DFT results

Calculations on an O atom (bonded to 1 Ga and 2 Zn; to 1 Ga and 3 Zn without the defect; 3.37 Å from the defect) at an O vacancy (charge +2; the missing O was bonded to 4 Zn; nearest metals Zn at 2.0 Å, Zn at 2.2 Å, Zn at 2.6 Å, Zn at 2.9 Å and Zn at 3.3 Å) in amorphous Ga-Zn-O with Ga:Zn = 1:5 with LAK on r²SCAN geometries (remark: such values missed their lab check; a learned potential made the glass; the sign means little, as η is near 1) yield a ¹⁷O quadrupolar coupling constant C_Q of 4.46 MHz. With r²SCAN, we obtain for an O atom (bonded to 2 In and 1 Zn; 3.31 Å from the defect) at an O vacancy (charge 0; the missing O was bonded to 2 In and 1 Ga; nearest metals In at 1.4 Å, Ga at 1.8 Å, In at 2.9 Å, In at 3.3 Å and Zn at 3.5 Å) in amorphous In-Ga-Zn oxide (In:Ga:Zn = 3:1:1) (remark: such values missed their lab check; a learned potential made the glass; includes a lasting rearrangement of the glass) a ¹⁷O quadrupolar coupling constant C_Q of 4.64 MHz and an EFG asymmetry parameter η of 0.65. With r²SCAN, we obtain for an O atom (bonded to 2 Ga and 2 Zn; 2.86 Å from the defect) at interstitial H (charge -1; as H on metal; nearest metals Ga at 1.5 Å, Zn at 2.4 Å, Ga at 2.5 Å, Ga at 2.9 Å and Ga at 3.3 Å) in amorphous Ga-Zn-O with Ga:Zn = 2:1 (remark: such values missed their lab check; a learned potential made the glass; usually not the lowest form at this charge) a ¹⁷O quadrupolar coupling constant C_Q of 2.16 MHz and an EFG asymmetry parameter η of 0.39. Calculations on an O atom (bonded to 4 In; to 3 In without the defect; 3.70 Å from the defect) at interstitial H (charge -1; as H on metal; nearest metals In at 1.8 Å, In at 2.1 Å, In at 2.3 Å, In at 2.8 Å and In at 3.5 Å) in amorphous In-Ga oxide (In:Ga = 3:1) with r²SCAN (remark: such values missed their lab check; a learned potential made the glass; usually not the lowest form at this charge) yield a ¹⁷O quadrupolar coupling constant C_Q of -2.67 MHz and an EFG asymmetry parameter η of 0.78. With LAK on r²SCAN geometries, we obtain for an O atom (bonded to 1 In and 2 Ga at 1.84 to 2.15 Å) in amorphous In-Ga-O with In:Ga = 1:5 (undefected host, quenched structure no. 8) (remark: such values missed their lab check; a learned potential made the glass; the sign means little, as η is near 1) a ¹⁷O quadrupolar coupling constant C_Q of -4.52 MHz. Calculations on an O atom (bonded to 4 Zn at 1.93 to 2.06 Å) in amorphous phase of In-Ga-Zn-O with 2:1:3 cation stoichiometry (undefected host, quenched structure no. 5) with r²SCAN with semicore states (remark: such values missed their lab check; a learned potential made the glass) yield a ¹⁷O quadrupolar coupling constant C_Q of 1.62 MHz. With HSE06 on r²SCAN geometries, we obtain for an O atom (bonded to 2 Ga and 2 Zn; to 1 Ga and 2 Zn without the defect; 3.80 Å from the defect) at an O vacancy with one H 3.6 Å away (charge -1; as H on metal; the missing O was bonded to 4 Zn; the metals nearest to the vacant site are Zn at 1.6 Å, In at 1.6 Å, Zn at 1.9 Å, Zn at 3.3 Å and Zn at 3.5 Å) in amorphous phase of In-Ga-Zn-O with 1:3:6 cation stoichiometry (remark: such values missed their lab check; a learned potential made the glass; metals trap two of the electrons, and in HSE06 such forms are almost never as stable as charge +1) a ¹⁷O quadrupolar coupling constant C_Q of 2.00 MHz. With LAK on r²SCAN geometries, we obtain for an O atom (bonded to 3 Ga; 2.78 Å from the defect) at an O vacancy holding one H (charge -1; as H on metal; the missing O was bonded to 3 Ga; nearest metals Ga at 1.5 Å, Ga at 1.5 Å, Ga at 1.8 Å, Ga at 3.3 Å and Ga at 3.5 Å) in amorphous Ga-Zn-O with Ga:Zn = 5:1 (remark: such values missed their lab check; a learned potential made the glass; metals trap two of the electrons) a ¹⁷O quadrupolar coupling constant C_Q of 4.46 MHz. With r²SCAN with semicore states, we obtain for an O atom (bonded to 2 In and 1 Ga at 1.80 to 2.11 Å) in amorphous phase of In-Ga-Zn-O with 1:2:1 cation stoichiometry (undefected host, quenched structure no. 7) (remark: such values missed their lab check; a learned potential made the glass) a ¹⁷O quadrupolar coupling constant C_Q of 5.23 MHz. With r²SCAN with semicore states, we obtain for an O atom (bonded to 1 In, 1 Ga and 2 Zn at 1.86 to 2.26 Å) in amorphous phase of In-Ga-Zn-O with 1:3:2 cation stoichiometry (undefected host, quenched structure no. 8) (remark: such values missed their lab check; a learned potential made the glass) a ¹⁷O quadrupolar coupling constant C_Q of -2.57 MHz. With r²SCAN, we obtain for an O atom (bonded to 2 In and 2 Zn; to 2 In and 1 Zn without the defect; 3.20 Å from the defect) at interstitial H (charge -1; as a hydroxyl; nearest metals Zn at 2.5 Å, Zn at 2.6 Å, Zn at 2.7 Å, Zn at 2.8 Å and Zn at 2.9 Å) in amorphous In-Zn oxide (In:Zn = 1:2) (remark: such values missed their lab check; a learned potential made the glass; it may ionize in a larger cell; metals trap two of the electrons, and in HSE06 such forms are almost never as stable as charge +1; includes a lasting rearrangement of the glass) a ¹⁷O quadrupolar coupling constant C_Q of 2.43 MHz and an EFG asymmetry parameter η of 0.82. Calculations on an O atom (bonded to 3 In at 2.06 to 2.12 Å) in amorphous In-Zn oxide (In:Zn = 5:1) (defect-free, quenched sample 7) with LAK on r²SCAN geometries (remark: such values missed their lab check; a learned potential made the glass) yield a ¹⁷O quadrupolar coupling constant C_Q of 4.82 MHz.